Computed values

[r2SCAN meta-GGA] Y2ScHfN4 (P2/m): imaginary dielectric function ε_2 (interband only) at 3 eV = 2.7, imaginary dielectric function ε_2 (interband only) at 5 eV = 4.1